According to r²SCAN, NbMoN2 (space group P-3m1, no. 164) has a density of states within about 0.2 eV of the Fermi energy of 0.397 states/eV per atom and an average Fermi velocity of 6.066 10⁵ m/s. According to r²SCAN, GeSi3C3Sn (space group P3m1, no. 156) (under 6 GPa pressure) has a density of states within about 0.2 eV of the Fermi energy of 0.132 states/eV per atom. According to optB86b-vdW, A15 V3Pt (space group Pm-3n) has a density of states within about 0.2 eV of the Fermi energy of 1.397 states/eV per atom. At the LAK level, TaNbSe5 (space group Amm2, no. 38) shows a density of states within about 0.2 eV of the Fermi energy of 0.552 states/eV per atom.